Calculated properties

r2SCAN+rVV10 run on bare ruthenium(0001), reaction Ru(tmm)(CO)3 → C7H5O3Ru* + H* (by C-H scission; Ru(tmm)(CO)3 = tricarbonyl(trimethylenemethane)ruthenium) at a full inhibitor layer of pentanenitrile (bound by BuCN → C5H8N* + ½ H2; 2.5 per nm²), 1.57 nm² of surface per supercell finished: Bader atomic charge of the C atom taking part in the reaction, at the transition state = -0.29 e, Bader atomic charge of the H atom taking part in the reaction, at the transition state = -0.02 e
r2SCAN+rVV10 run on bare W(110), reaction Ru(EtCp)2 → C14H17Ru* + H* (by C-H scission; Ru(EtCp)2 = bis(ethylcyclopentadienyl)ruthenium) at a full inhibitor layer of aniline (bound by aniline → C6H6N* + ½ H2; 2.0 per nm²), 1.48 nm² cell finished: Bader atomic charge of the C atom taking part in the reaction, at the transition state = -0.31 e, Bader atomic charge of the H atom taking part in the reaction, at the transition state = -0.05 e